DFT results

hexagonal perovskite BaNiO₃, Cd incorporated on the Ni sublattice, on 1 of 6 sublattice sites / r2SCAN+rVV10 / net spin magnetic moment per cell 2 μ_B / largest on-site spin moment 0.278 μ_B
Fe₂Al(100) (I4/mmm, tetragonal), film thickness 4.3 Å / PBEsol+DMFT / largest screened d-shell local moment in the paramagnetic phase 2.558 μ_B / largest instantaneous d-shell moment m_inst 2.742 μ_B
V₆SnGe (Pm3̄, cubic), Zn incorporated on the Ge sublattice, on 1 of 4 sublattice sites / PBEsol / D(E) averaged from about 0.4 eV below to about 0.4 eV above EF 1.332 states/eV per atom
Ga₅P₃As₂(100) (Imm2, orthorhombic), film thickness 7.8 Å / BLYP (remark: doubtful: it includes the strain energy of another functional's geometry) / γ_surf 0.5 J m-2
A15 Cr₃Ge, Pd incorporated on the Ge sublattice, Pd doping level: 25% / LAK / D(E) averaged from about 0.4 eV below to about 0.4 eV above EF 0.795 states/eV per atom
MoOI3Cl (Cm) / vdW-DF3-opt2 / D(E) averaged from about 0.4 eV below to about 0.4 eV above EF 0.532 states/eV per atom
Fe₇Co (I4/mmm, tetragonal) / PBEsol+DMFT / largest screened d-shell local moment in the paramagnetic phase 2.032 μ_B / largest instantaneous d-shell moment m_inst 2.472 μ_B
V₄CrMn (P4/mmm, tetragonal), neutral Cr on the vanadium site (next to 4 Cr, 1 Mn and 9 V), calculated in a cell of 24 atoms / r2SCAN / average nearest-neighbor outward relaxation at the defect site -0.013 angstrom / maximum host-atom displacement Δr_max 0.026 angstrom
Pt2NiAg (R-3m) / r2SCAN / lattice constant a 2.766 angstrom / c 26.78 angstrom / density ρ 15.63 g/cm³ / average nearest-neighbor distance 2.633 angstrom / shortest interatomic contact 2.588 angstrom
Ni4ZnO5, (001) film, about 7 Å thick ({110} on the underlying cubic axes) / r2SCAN (remark: not the ground state) / calculated VBM–CBM gap 0.0 eV
4H-ZnS (P6₃mc, hexagonal), Co incorporated on the Zn sublattice (site 2 of 2), on 1 of 16 sublattice sites / PBEsol / net spin magnetic moment per cell 3 μ_B / largest on-site spin moment 2.174 μ_B
In12Ga3Si2N13 (P1), close pair / HSE06 / calculated width of the largest electronic gap close to EF 0.459 eV / calculated gap between the highest occupied and lowest unoccupied levels 0.459 eV